Task: estimate the r2SCAN+U result for Bi$_2$FeAlO$_6$ (bismuth iron aluminum oxide) (P2$_1$/c, #14).
Answer: density 8.64 g/cm3

Q: What does optB86b-vdW give for LiHoO$_2$ (lithium holmium oxide) (I4$_1$/amd, #141) (remark: 4f moments left out)?
A: The net magnetic moment μ is 0.00 μB per atom.